Computed values

crystal  system  functional  remark  result
α-cristobalite SiO2(101) with 4.9 single silanols per nm²  band of the bend of OH bonded to Si (the lower in wavenumber of 2 such; one mode per cell) at the reacting site before the step O-Ru(C5H5)* + H2O + H2O → O-Ru(OH)* + CpH + H2O (earlier: RuCp2 binds at O-H and loses Cp as CpH), 1.6 nm² cell  DFT (PBEsol)  not checked against measurements; rough, from few k-points  in-plane IR intensity per cell (x + y) 100 km/mol
hydrogen-terminated silicon (100)-(2×1) with one hydrogen atom at each end of every dimer  band of the symmetric Al-C stretch of CH3 bonded to Al (one mode per cell) at the reacting site after the step Si-H* + AlMe3 → Si-AlMe2* + CH4, 1.2 nm² per periodic cell  DFT (PBEsol)  not checked against measurements; the product may have lower forms  per-cell infrared absorption intensity for light polarized normal to the surface 9.8 km/mol